Calculated properties

Cl2 I1 In3 [Cmcm] | r2SCAN+rVV10 | hole mass in the heaviest direction 1.66 mₑ | holes' distance to the next band at their edge 0.91 eV | electrons' least distance to the next band, among the states near their edge 0.62 eV | holes' least distance to the next band, among the states near their edge 0.64 eV | mean mass of the heavier carrier 0.49 mₑ
Cl1 Cr1 S1 [I41md] | r2SCAN+rVV10 | hole mass in the heaviest direction 9.93 mₑ | holes' distance to the next band at their edge 0.12 eV | electrons' least distance to the next band, among the states near their edge 0.00 eV | holes' least distance to the next band, among the states near their edge 0.00 eV